Simulation summary

AlN, calcium atom occupying an aluminum lattice site complexed with a sulfur atom occupying a nitrogen lattice site, charge +1, spin 1/2, about Cs symmetry, nucleus: Al with 4 N at 1.85 to 1.97 Å, 1.97 Å from the atom with the most spin; DFT-HSE06; quadrupole coupling eQVzz/h of ²⁷Al 11.0 MHz; field-gradient asymmetry η 0.64; net spin on the atom (in its Voronoi cell) -0.002 electrons; net s spin on the atom (in its PAW sphere) -0.002 electrons; net p spin on the atom (in its PAW sphere) -0.005 electrons; net d spin on the atom (in its PAW sphere) 0.003 electrons
alpha-Al<sub>2</sub>O<sub>3</sub> in R-3c, no. 167, interstitial nickel atom, charge +2, spin 1, about S6 symmetry, nucleus: Al with 6 O at 1.81 to 2.08 Å, 2.83 Å from the atom with the most spin, mean of 6 alike; r2SCAN on HSE06 geometries (remark: the sign means little, as η is near 1); quadrupole coupling eQVzz/h of ²⁷Al -2.40 MHz